Calculated properties

- As4 Ca3 P2 Sr3 (space group P-62m), neutral Sr vacancy, 36-atom cell: DD-PBE0 total magnetization of the cell 2 μ_B, highest spin moment of any atom 0.105 μ_B
- In2 Ir1 Sr1 (space group Cmcm), (001) surface plane, 16.1 Å film: r2SCAN+SOC electronic density of states near the Fermi level (within about 0.2 eV) 0.520 states/eV per atom
- ordered Cd0.8Zn0.2S (space group I-4), As substituting for S (next to 4 Cd), 1 in 15: optPBE-vdW ΔE_sub 2.55 eV
- C4 Hf3 Mo3 Nb2 (space group P3m1), Ta substituting for Nb (next to 3 Hf, 3 Mo and 6 Nb), 25% Ta: DFT-PBEsol electronic density of states near the Fermi level (within about 0.4 eV) 0.694 states/eV per atom
- CrAsS4 (space group C2/m): PBEsol+U+SOC magnetization M 0.50 μB per atom
- palladium diarsenide (space group Pa-3): WC electronic density of states near the Fermi level (within about 0.4 eV) 0.267 states/eV per atom
- Ag2 Ni3 Pd3 Sn4 (space group P2/m): r2SCAN+SOC electronic density of states near the Fermi level (within about 0.4 eV) 0.357 states/eV per atom
- 4Hb-tantalum(IV) selenide, C substituting for Se (site 2 of 2), 1 in 24: r2SCAN+D3(BJ) length of lattice vector a 3.470 Å, unit-cell parameter c 25.19 Å, avg. dopant–NN distance (3 neighbors) 2.094 Å, volume change per atom 0.082 %